Compound & Symmetry & Case & Method & Remark & Substitution energy [eV] \\
\hline
germanium-III & - & lead substitutional (site 1 of 2), 1/48 substitution & r²SCAN & - & 0.87 \\
cubic francium rubidium gallium fluoride (Fr$_{2}$RbGaF$_{6}$) & Fm-3m & germanium-for-gallium substitution, 1/4 substitution & SCAN+rVV10 & doubtful: it includes the strain energy of another functional's geometry & 3.13 \\
monoclinic Ni$_{3}$Se$_{4}$O$_{10}$Cl$_{2}$ & C2/m & gallium-for-selenium substitution, 1/8 substitution & r2SCAN+rVV10 & not the ground state; doubtful: it includes the strain energy of another functional's geometry & -0.78 \\
delta-Pd$_{2}$Al$_{3}$ & - & tantalum-for-aluminum substitution (6-fold site), 1/27 substitution & GGA-PBEsol & - & 2.52 \\
Sc3Rh2In3 & P-62m & Sn substituting for In, 1 in 9 & r²SCAN & - & -0.18 \\
monoclinic SnGe$_{6}$Se$_{3}$Te$_{4}$ & Cm & copper-for-tin substitution, 1/4 substitution & HSE & doubtful: it includes the strain energy of another functional's geometry & 0.36 \\
tetragonal CaMgGa$_{2}$ intermetallic & P4/mmm & aluminum-for-magnesium substitution, 1/8 substitution & HSE & doubtful & 0.31 \\
trigonal AuCu$_{2}$Sn$_{3}$ intermetallic & P-3m1 & germanium-for-tin substitution (site 2 of 3), 1/18 substitution & GGA-PBEsol & - & 0.40 \\
Mg2ZnS2Se & Cmc21 & Cu substituting for Zn, 1 in 8 & r²SCAN & - & 2.07 \\
2H-zinc sulfide & - & carbon-for-zinc substitution, 1/24 substitution & SOGGA & doubtful: it includes the strain energy of another functional's geometry & 6.05 \\
trigonal Hf$_{2}$NiCu$_{3}$Al$_{2}$ intermetallic & P3m1 & tungsten-for-hafnium substitution (14-fold site), 1/8 substitution & GGA-PBEsol & - & 2.17 \\
RuSn2 & I4/mcm & Os substituting for Ru, 1 in 8 & AM05 & - & 0.81 \\
Hf5RuZn4 & P4/mmm & Zr substituting for Hf (site 1 of 3), 1 in 20 & SG4 & - & -0.16 \\
tetragonal tantalum arsenide & I4$_{1}$md & calcium-for-tantalum substitution, 1/18 substitution & GGA-PBEsol & - & 1.14 \\
trigonal Hg$_{2}$Zn$_{6}$S$_{5}$Se$_{3}$ & P3m1 & phosphorus-for-sulfur substitution (site 4 of 5), 1/15 substitution & r²SCAN & - & 2.30 \\
chalcopyrite CuAlS2 & I-42d & Se substituting for Cu, 1 in 8 & GGA-PBEsol & - & 2.56 \\
tetragonal HfZr$_{4}$C$_{2}$N$_{3}$ & I4mm & titanium-for-zirconium substitution (site 3 of 4), 1/20 substitution & HSE & - & 0.28 \\
orthorhombic Nb$_{4}$Cu$_{3}$ intermetallic & Cmmm & platinum-for-copper substitution, 1/12 substitution & rVV10 & doubtful: it includes the strain energy of another functional's geometry & -1.25 \\
orthorhombic strontium calcium aluminum oxide (SrCaAl$_{4}$O$_{8}$) & Imm2 & nitrogen-for-oxygen substitution (site 1 of 3), 1/24 substitution & optPBE-vdW & doubtful: it includes the strain energy of another functional's geometry & 5.50 \\
α-arsenic telluride & C2/m & beryllium-for-arsenic substitution (6-fold site), 1/12 substitution & rVV10 & doubtful & 0.49 \\
monoclinic Mg$_{2}$Zn$_{2}$SeTe$_{3}$ & Pm & arsenic-for-selenium substitution, 1/4 substitution & r2SCAN+D3(BJ) & - & 2.12 \\
LaY2Pd9 & P4/mmm & Sc substituting for Y, 1 in 4 & r²SCAN & - & 0.17 \\
rhombohedral In$_{4}$Te$_{2}$SeS & R3m & tin-for-indium substitution (site 1 of 4), 1/16 substitution & rVV10 & - & 0.72 \\
trigonal Ti$_{2}$Mo$_{2}$CN$_{3}$ & P3m1 & niobium-for-titanium substitution (next to 3 C and 3 N), 1/8 substitution & GGA-PBEsol & - & 0.98 \\
cubic scandium carbide (Sc$_{4}$C$_{3}$) & I-43d & silver-for-scandium substitution, 1/16 substitution & PET-MAD-S 1.6 (machine-learned potential) & - & 3.88 \\
orthorhombic MnAu$_{3}$Cu$_{4}$ intermetallic & Pmma & zinc-for-manganese substitution, 1/4 substitution & r2SCAN+rVV10 & doubtful: it includes the strain energy of another functional's geometry & 0.04 \\
L12 Pt3Ag & Pm-3m & As substituting for Ag, 1 in 8 & GGA-PBEsol & - & -0.30 \\
cubic TiTaWMo intermetallic & F-43m & manganese-for-molybdenum substitution, 1/8 substitution & MACE-MPA-0 (machine-learned potential) & - & -0.20 \\
Ge2SeTe & R3m & Br substituting for Te, 1 in 7 & PET-OMat-S (machine-learned potential) & - & -0.12 \\
stannite Cu$_{2}$ZnGeTe$_{4}$ & - & tantalum-for-copper substitution, 1/8 substitution & r2SCAN+D3(BJ)-ATM & - & 2.18 \\
tetragonal yttrium iron germanide (YFeGe) & I4/mmm & tin-for-germanium substitution, 1/10 substitution & GGA-PBEsol & - & 0.86 \\
trigonal Ga$_{6}$P$_{5}$Sb & P3m1 & silicon-for-gallium substitution (site 3 of 6), 1/18 substitution & PBEsol+D3(BJ) & doubtful: it includes the strain energy of another functional's geometry & 1.11 \\